First-principles data

Compound, Symmetry, Case, Functional, Remark, Highest zone-center phonon [cm⁻¹]
Nb5Cr, "Cmmm, No. 65", -, HSE06, without LO-TO splitting, 259
AlGaSnI6, "R3, No. 146", +1% uniaxial strain along [1-100], r2SCAN+D3(BJ), without LO-TO splitting, 375
Sr2Rh3Al, "R-3m, No. 166", -, PBEsol, without LO-TO splitting, 292
CuC2P3, Cmcm, -, HSE06+D3(BJ), doubtful: it relaxed to a cell whose proportions differ from the given one's by over 8%; without LO-TO splitting, 1319
CuHg2BS4, I-4, -0.75% uniaxial strain along [100], r2SCAN, without LO-TO splitting, 601
HgGa4Sb4Te, R3m, +2% uniaxial strain along [11-20], PET-OMat-S (machine-learned potential), without LO-TO splitting, 207
BaAl2S4, I422, -, r2SCAN, without LO-TO splitting, 517
Na2TlPS4, "I-42m, No. 121", -, PBEsol, doubtful; without LO-TO splitting, 524